DFT results

crystal  case  theory  remark  common logarithm of the fraction of sites occupied by the intact molecule at equilibrium at 250 °C, disregarding reactions
amorphous SiO₂ with 4.1 OH/nm²  dicarbonyl(methylcyclopentadienyl)(nitrosyl)molybdenum adsorbed on a full inhibitor layer of acetic acid (bound by AcOH + OH* → C2H3O2* + H2O; 3.4 per nm²), less one molecule per cell,, at a gas pressure of 10 Pa, in a 1.45 nm² simulation cell  transition-state theory on optB88-vdW//r2SCAN+rVV10  not checked against measurements; one patch of a glass that a learned potential made; the slab has a lower form; with estimated vibrations  -5.7